gallium niobate (space group I41md) by r2SCAN → average Ga Bader charge 2.06 e, average Nb Bader charge 2.92 e, average O Bader charge -1.24 e
Co2Ni5Pd4 (space group C2/m) by r2SCAN → average Co Bader charge 0.31 e, average Ni Bader charge 0.12 e, average Pd Bader charge -0.30 e
Rb4SiSnTe6 (space group P1) by r²SCAN+rVV10 → average Rb Bader charge 0.80 e, average Sn Bader charge 0.79 e, average Si Bader charge 0.92 e, average Te Bader charge -0.82 e
AlFe14Si (space group P4/mmm) by r2SCAN → average Fe Bader charge -0.07 e, average Al Bader charge 1.39 e, average Si Bader charge -0.35 e